formula & case & theory & remark & lower bound of log10 of the TiN(100)-to-Al₂O₃ uptake-rate ratio at 250 °C & upper limit of lg(R_TiN(100)/R_Al₂O₃) at T = 250 °C \\
\hline
bare TiN(100) versus amorphous Al2O3 with 7.2 OH per nm² & initial uptake of bis(ethylbenzene)molybdenum after the inhibitor 3-hexyne (100 Pa; a full layer wherever it stays), precursor at 10 Pa & transition-state theory on rev-vdW-DF2//r2SCAN+rVV10 (no better than guessing on published processes) & this method missed its lab check on sticking probabilities; first steps on ideal surfaces, not a film's selectivity; one patch of a glass that a learned potential made; the limits are for a further step that takes 1 s or no time; the slab has a lower form; this approach missed its lab check on selectivity; uptake on Al2O3 may be too low; uptake on TiN(100) may be too low & 3.9 & 7.3 \\